Formula; Symmetry; Case; Theory; Remark; Result
TiWO5; Pmc21; +1.5% uniaxial strain along [100], other dimensions held; DFT-PBEsol; doubtful; reciprocal of the direction-averaged inverse hole effective mass 4.989 mₑ
RhCaC; P4_2/mmc; -; SevenNet-l3i5 (machine-learned potential); doubtful: it relaxed to a cell whose proportions differ from the given one's by over 8%; "Voigt–Reuss–Hill shear modulus 45.11 GPa; VRH-averaged elastic modulus E 116.4 GPa; C11 349.6 GPa; C12 57.39 GPa; C13 53.96 GPa; C33 64.30 GPa"